DFT results

Task: estimate the GGA-PBEsol result for the band of the Si-O stretch of OH bonded to Si (mixed with the bend of OH bonded to Si; the lower in wavenumber of 2 such; one mode per cell) at the reacting site after the step O-H* + MoCl5 → O-MoCl4* + HCl on α-cristobalite SiO2(101) with a single-silanol density of 4.9 nm⁻² (cell covering 1.6 square nanometres) (remark: not checked against measurements; the product may have lower forms).
Answer: surface-normal component of the infrared intensity per cell 33 km/mol

Task: estimate the HSE06 on r2SCAN geometries result for a Zn atom (bonded to 5 O; 3.65 Å from the defect) at an O vacancy with one H 2.0 Å away (charge -1; as H on metal; the missing O was bonded to 1 In, 1 Ga and 1 Zn; the metals nearest to the vacant site are Zn at 1.6 Å, Ga at 1.7 Å, In at 2.3 Å, Zn at 3.4 Å and In at 3.4 Å) in amorphous In-Ga-Zn oxide (In:Ga:Zn = 5:1:6) (remark: such values missed their lab check; a learned potential made the glass; it may ionize in a larger cell; metals trap two of the electrons, and in HSE06 such forms are almost never as stable as charge +1).
Answer: ⁶⁷Zn NMR quadrupolar coupling parameter C_Q -15.1 MHz

Task: estimate the r²SCAN result for Sb at the Mo(110)/Ru(0001) coincidence interface (one solute atom per 1.05 nm², with Ru strained 3% and 0.9% to fit a 15:16 surface-cell match at 24.7° rotation) (remark: not checked against measurements; an idealized interface, with no sites tried inside the Ru).
Answer: segregation energy at the preferred site with respect to the substitutional position in bulk Mo (negative = exothermic) -0.57 eV

Q: What does r²SCAN give for a Ga atom (bonded to 4 O; 2.61 Å from the defect) at interstitial H (charge -1; as H on metal; nearest metals Zn at 1.7 Å, Zn at 1.7 Å, Ga at 2.6 Å, Ga at 3.0 Å and Zn at 3.4 Å) in amorphous Ga-Zn oxide (Ga:Zn = 1:1) (remark: such values missed their lab check; a learned potential made the glass; the structure isn't a minimum in HSE06; usually not the lowest form at this charge)?
A: The ⁷¹Ga QCC (C_Q) is 9.6 MHz and the ηQ is 0.55.

Q: What does DD-RSH-CAM give for molybdenum at an interstitial site (Mo_i) in rhombohedral dibismuth triselenide (R-3m) (remark: this charge state isn't settled)?
A: The nearest-neighbour Mo–Se distance, charge state +3 is 2.64 angstrom.

Q: What does PBEsol on r2SCAN geometries give for the recoil ejection of SiBr from the surface of initially clean asymmetric-dimer Si(100)-p(2×2) with Br added to a coverage of 5.1 × 10¹⁴ atoms/cm² (recoil group: whole SiBr, direction: outward normal, Si-Si bonds to surface: 3, depth of group's Si below highest atom: 2.10 Å, cell: 1.18 nm², temperature: 0 K) (remark: the same calculation in r2SCAN missed its lab check on differences between elements' cohesive energies)?
A: The energy to remove a neutral SiBr fragment to infinity without any relaxation is 6.00 eV.

Task: estimate the r2SCAN+rVV10 result for the band of the C-C stretch of CH3 bonded to C (mixed with the skeletal bend at SiH2 bonded to N and O; bend of OH bonded to Ga and In; the 4th highest in wavenumber of 4 such; one mode per cell) at the reacting site before the step O-SiH2(NHtBu)* + H2O → O-SiH2(OH)* + tBuNH2 (earlier: SiH2(NHtBu)2 binds at O-H and loses NHtBu as tBuNH2) on a-InGaZnO4 (6.9 OH/nm²) (cell covering 1.2 square nanometres) (remark: such values missed their lab check in r2SCAN+rVV10; one small patch, and a learned potential made the glass).
Answer: harmonic frequency ω 740 cm^-1

Task: estimate the r2SCAN on r2SCAN+rVV10 geometries result for a Si atom (in Cl3Si; bonded to 3 Cl, and to 3 Pd of the surface) of reacted Si2Cl6 (split into Cl3Si (on Pd), 2 × Cl (on Pd) and ClSi (on Pd)) on Pd(111) (clean surface) (surface coverage 0.95 nm⁻²) (remark: other products may be lower).
Answer: ground-state partial charge on Si from Bader analysis 2.21 e, Q_Bader of Si (final state, incl. core-hole charge) 1.38 e and adsorbate Bader electron gain in the core-hole state (overstates charge transfer) 1.22

Q: What does r²SCAN give for an extra Ag atom in amorphous Al2O3 (charge -1, mean over cells' lowest sites) (remark: a learned potential made the glass)?
A: The Bader charge of Ag is -0.62 e and the total magnetic moment is 0.0 μ_B.

Task: estimate the r²SCAN result for Cr-doped Σ5 (310)[001] symmetric tilt grain boundary of bcc Mo (one segregated atom for every 0.78 nm² of boundary) (remark: this method missed its lab check).
Answer: segregation energy at the preferred site with respect to the substitutional position in bulk Mo (negative = exothermic) -0.21 eV

Task: estimate the rev-vdW-DF2 result for dissociation of adsorbed MoBr4 into MoBr3* and Br* on Si-terminated Mo5Si3(110) (remark: this method missed its lab check; it probably has a faster way to split; no saddle was found on the path).
Answer: energy barrier of the proposed pathway from the adsorbed reactant 0.36 eV and highest energy on the proposed pathway, relative to the vapour-phase reactant -2.81 eV

Q: What does DD-r2SCAN give for calcium replacing aluminum next to zirconium replacing aluminum (CaAl–ZrAl) in α-aluminum(III) oxide (minimum-energy configuration at every charge state) (remark: the supercell may bias an open shell's anisotropy; not checked against measurements)?
A: The lowest principal elastic dipole moment at charge -1 and EF = Ev (positive sign: defect expands the lattice) is 26.2 eV, the intermediate principal component of the defect elastic dipole in charge state -1, Fermi energy at the valence-band maximum, positive for a defect that expands the host is 52.8 eV and the maximum eigenvalue of the elastic dipole tensor Pij for q = -1 and EF = E_VBM (positive = expansive) is 52.8 eV.

Task: estimate the r2SCAN-D4/SMD//B3LYP-D4 with no outer waters result for the aqueous conversion of [Cd(C2H4NO2)(OH)(H2O)4] (octahedral, singlet, ligand bound by 1 amine N) to [Cd(C2H4NO2)(OH)(H2O)] (tetrahedral, singlet, ligand bound by 1 amine N and 1 carboxyl O) (balanced by liquid water; ligand, in any protonation state: glycinate) (remark: not checked against measurements).
Answer: standard free energy change ΔG° at 25 °C -17.5 kJ mol⁻¹

Task: estimate the RPBE on rescaled r2SCAN geometries result for chlorine trapped by the niobium vacancy in niobium diboride (P6/mmm) (remark: not checked against measurements; the real crystal is probably full of vacancies, unlike this ideal one; the small cell strains the interstitial, raising its energy).
Answer: log₁₀ cv for 50% Cl trapping at 100 °C (cv in vacancies per host atom) -68.8, log₁₀ cv for 50% Cl trapping at 400 °C (cv in vacancies per host atom) -38.7 and log₁₀ cv for 50% Cl trapping at 800 °C (cv in vacancies per host atom) -24.7

Q: What does r2SCAN-D4/SMD//B3LYP-D4 give for the aqueous cleavage of the Ga-N bond of Ga(OH)2(H2O)-NHGa(OH)2(H2O) (a cluster model of GaN) by oxalic acid (3 further explicit waters, etchant at 1 mol/L, a path on which the metal first binds the new group) (remark: this method missed its lab check; the change with temperature is unreliable; rough, as its top isn't a saddle; the metal has fewer neighbors than in many solids, so may react far more easily than its film; the metal may hold too few waters; ωB97M-V's barriers on metals are below measured ones; forms with a further bridge, which can be much lower, were left out)?
A: The log10 of the per-bond transition state theory rate in s⁻¹ at 80 °C in 1 M etchant is 1.5.

Task: estimate the LDA on rescaled PBEsol geometries result for the (243) surface of Ni (Fm-3m) (unreconstructed, vicinal to (111)) (remark: not checked against measurements).
Answer: surface energy γ 2.9 J/m^2
Experiment gives Ni (Fm-3m) a mean surface energy of 2.28 J/m² (solid-vapor surface).

Task: estimate the r²SCAN result for an O vacancy holding one H in amorphous In-Hf oxide (In:Hf = 5:1) (H sitting 1.70 Å from the In it is bonded to, first O neighbour of H at 2.40 Å, defect in the +1 charge state) (remark: a learned potential made the glass; this method's wavenumbers just missed their lab check).
Answer: top harmonic frequency among the H vibrations 1863 cm^-1 and Bader charge of H -0.29 e

Q: What does r2SCAN+rVV10 give for the reaction Si-C + H2S → Si-SH + H-C of one molecule with one Si-C bond in hydrogenated amorphous silicon carbide (a-SiC:H, 42 at.% H, Si40C44H60 cell) (at one 1.89 Å bond picked for a low product, with the attacked Si bonded to 4 C, and the leaving C to 1 H and 3 Si at angles of 84°, 113° and 116° to the bond, with the molecule beside it, before it reacts) (remark: the glass is a bond-switching model)?
A: The net Bader charge of the silicon atom under attack is 2.78 e, the AIM charge on the departing carbon atom is -2.02 e, the Bader charge of the molecule-derived S is 0.08 e and the Bader charge on the transferred H atom is -0.06 e.

Task: estimate the HSE result for Mn on Al's site in rhombohedral LaAlO3 (R-3c) (in its lowest form at each charge) (remark: rough, as the host's stress is far from linear; not checked against measurements).
Answer: relaxation volume for q = -1, EF at the VBM 13.6 Å^3 and relaxation volume in charge state -1 with the Fermi level at the conduction band minimum 15.1 Å^3

Q: What does HSE06 on r2SCAN+rVV10 geometries give for layered hexagonal (held flat) AlN with Si on 6.25% of the cation sites and compensating vacancies on 2.08% of the cation sites (clamped to the wurtzite phase's (0001) plane at +2% biaxial strain, one quasi-random Al44Si3N48 cell) (remark: not checked against measurements)?
A: The valence band offset (this phase's VBM minus the wurtzite film's, aligned on the anions) is 0.13 eV and the conduction-band minimum (CBM) position vs. that of the WZ film, with energies lined up at the anions is 0.82 eV.

Q: What does r2SCAN with a full core hole give for an O atom (neighbours Zn at 1.94 Å (which has 5 O), In at 2.09 Å (5 O), In at 2.19 Å (6 O), In at 2.19 Å (6 O)) in amorphous In-Zn mixed oxide with a molar In-to-Zn ratio of 1:1 (pristine, quenched model 3, 1 eV broadening, energies calibrated against the measured ZnO peak) (remark: not checked against measurements; a learned potential made the glass)?
A: The σ_peak (O K-edge absorption, 1st of 2 peaks) is 0.99 Mb and the absolute height of the 2nd of 2 peaks in the oxygen K-edge absorption spectrum is 1.16 Mb.

Task: estimate the HSE06 on r2SCAN geometries result for a recoiling Sb atom in AlSb (F-43m) (bonded to 4 Al, 144-atom cell at 0 K, kicked along [-0.08 -1 -0.75], 33° from pointing at a bonded neighbour, on a line that passes 0.7 Å from the Sb atom 4.3 Å ahead, one trajectory after a recoil of 24.8 eV) (remark: not checked against measurements).
Answer: trajectory's peak potential energy above that of the defect-free crystal 19.95 eV

Task: estimate the PW6B95-D3(BJ)//ωB97X-D3(BJ) result for the gas-phase abstraction Al(CH3CH(CH3)O)(CH3)2 + O → Al(CH3CH(CH3)O)(CH2)(CH3) + OH (remark: the same calculation in ωB97M-V missed its lab check on activation energies; the saddle lies below the separated products).
Answer: H(TS) − H(separated reactants) at 298 K on the triplet (S = 1) surface -113.0 kJ mol⁻¹

Task: estimate the GGA-PBEsol result for polar orthorhombic (Pca21) HfO2 with Mg on 6.25% of the cation sites and Mo on 6.25% of the cation sites (stress-free, one quasi-random Hf28Mg2Mo2O64 cell, single domain, axis 1 the long one and 3 along the polarization as counted from fluorite) (remark: not checked against measurements).
Answer: elastic tensor component C11 333 GPa, elastic tensor component C22 369 GPa, elastic tensor component C33 365 GPa, elastic tensor component C23 120 GPa, elastic tensor component C13 96 GPa and elastic tensor component C12 127 GPa